{"compound": "Ti6CN", "space_group": "No. 12", "method": "r²SCAN", "average volume per atom [Å3/atom]": 14.2}
{"compound": "LaCe3Pr2N6", "space_group": "C2/m", "method": "r²SCAN", "ω_p [eV]": 2.34, "RMS Fermi velocity [×10⁵ m/s]": 2.59, "electrical resistivity times electron MFP [×10⁻¹⁶ Ω m²]": 27.9, "minimum plasma energy ħω_p [eV]": 1.90, "highest plasma frequency ω_p in any direction [eV]": 2.63, "resistivity scaling figure of merit ρλ for the best axis [×10⁻¹⁶ Ω m²]": 23.0}
{"compound": "Eu2Zn(BO3)2", "space_group": "No. 12", "method": "r²SCAN", "B 2p PDOS per atom integrated over occupied states": 1.0, "mean energy of the filled boron 2p states measured from the valence band edge [eV]": -8.62, "O 2p PDOS per atom integrated over occupied states": 4.9, "mean energy of the filled oxygen 2p states measured from the valence band edge [eV]": -6.93}
{"compound": "CaPdPt3B", "space_group": "No. 191", "method": "r²SCAN", "worst-axis resistivity scaling figure of merit ρ_0 × λ [×10⁻¹⁶ Ω m²]": 15.4}